Computed values

formula, space group, system, theory, calculated direct band gap [eV], lab value
Li2SbPO6, R-3, -, HSE06, 3.961, -
beta-CsPbI3, -, -, HSE06@PBE, 1.878, -
Sr3ZrHfTiO9, Amm2, -, LDA, 2.860, -
CsPbSnI5, Fmmm, +1% [010] uniaxial strain, r2SCAN, 2.080, -
Pb2P2S7, C2, +1% uniaxial strain along [001], HSE06@PBE, 2.757, -
Nb2SnO6, P-3m1, at 6 GPa, PBE, 1.108, -
In6AlP5As2, R3m, under biaxial strain of +3% in the (0001) plane, LAK, 1.204, -
SnSiO3, R-3, -, PBE0@PBE, 4.640, -
Sr2ZnN2, I4/mmm, "(001)-plane biaxial strain: +2%, cell clamped out of plane", PBEsol, 0.819, -
HfSnS2Se2, P3m1, under biaxial strain of +2% in the (0001) plane, HSE06@PBE, 1.568, -
Pb2HfTiO6, Pmm2, +1.5% uniaxial strain along [010], r2SCANh, 3.518, -
HT-clinoenstatite MgSiO3, -, -, HSE06@PBE, 6.517, "MgSiO3 (enstatite, Pbca): band gap 8.8 eV (300 K, normal-incidence specular reflectance)"